Computed values

1. HfSeTe (Cm), neutral Hf vacancy (next to 4 Se and 2 Te), 27-atom cell: HSE06+D3(BJ) electronic DOS in a window of about ±0.4 eV centered on the Fermi energy 0.314 states/eV per atom
2. UNi₄Zn (F-43m, no. 216), Lu_U, 1 in 4: r²SCAN+SOC electronic DOS in a window of about ±0.4 eV centered on the Fermi energy 1.003 states/eV per atom
3. Cu₃InO₆ (C2/m, no. 12): MS-B86bl electronic DOS in a window of about ±0.4 eV centered on the Fermi energy 0.248 states/eV per atom, spin polarization P close to the Fermi level -12.49 %, maximum spin magnetic moment on a single atom 0.888 μB
4. CaIrAl4Si2 (P4/mmm), neutral Ir-on-Al antisite, 32-atom cell: OFR2 electronic DOS in a window of about ±0.4 eV centered on the Fermi energy 0.269 states/eV per atom
5. TaWN (P31m, no. 157), S_N (site 2 of 2), 1 in 9: rMS-RPBEl electronic DOS in a window of about ±0.4 eV centered on the Fermi energy 0.489 states/eV per atom
6. Mn₇VB₈ (P-1, no. 2), middle pair: SOGGA electronic DOS in a window of about ±0.4 eV centered on the Fermi energy 0.705 states/eV per atom, spin polarization P close to the Fermi level 25.49 %, net magnetic moment of the simulation cell (spin only) 22.18 μB, maximum spin magnetic moment on a single atom 1.755 μB
7. RuIr3Si2 (Pmc21): HISS electronic DOS in a window of about ±0.4 eV centered on the Fermi energy 0.284 states/eV per atom
8. Sc8Ru2Al (Cm), Y substituting for Sc (5-fold site), 1 in 24: rev-vdW-DF2 electronic DOS in a window of about ±0.4 eV centered on the Fermi energy 0.882 states/eV per atom
9. YPd₈Cu₄ (C2/m, no. 12), neutral Va_Pd (14-fold site), 26-atom cell: r²SCAN+D3(BJ) electronic DOS in a window of about ±0.4 eV centered on the Fermi energy 0.726 states/eV per atom
10. TiPd₂ (I4/mmm, no. 139), In_Ti, 1 in 9: DFT (r2SCAN) electronic DOS in a window of about ±0.4 eV centered on the Fermi energy 0.587 states/eV per atom
11. Sr3In2Sn2 (Immm): DFT-PBEsol (remark: doubtful: it relaxed to a cell whose proportions differ from the given one's by over 8%) electronic DOS in a window of about ±0.4 eV centered on the Fermi energy 0.372 states/eV per atom
12. LaMn₁₂ (I4/mmm, no. 139), Mo_Mn (14-fold site), 8.33% Mo: r²SCAN+rVV10 (remark: doubtful: the run may have ended in a false, metastable or unconverged electronic or spin state) electronic DOS in a window of about ±0.4 eV centered on the Fermi energy 1.086 states/eV per atom, spin polarization P close to the Fermi level -31.75 %, net magnetic moment of the simulation cell (spin only) 34.64 μB, maximum spin magnetic moment on a single atom 3.587 μB
13. La2Ni2SbP (P-6m2): TASK electronic DOS in a window of about ±0.4 eV centered on the Fermi energy 0.437 states/eV per atom
14. L12 Pt₃In, As_In, 25% As: HSEsol electronic DOS in a window of about ±0.4 eV centered on the Fermi energy 0.434 states/eV per atom
15. Ta₂NbV₃N₆ (P-6, no. 174), neutral vanadium on the Ta site (site 2 of 2), 36-atom cell: r²SCAN+D3(BJ)-ATM electronic DOS in a window of about ±0.4 eV centered on the Fermi energy 0.267 states/eV per atom
16. V4AuSiC2 (P-6m2), neutral V-on-Au antisite, 32-atom cell: DFT-PBEsol electronic DOS in a window of about ±0.4 eV centered on the Fermi energy 0.699 states/eV per atom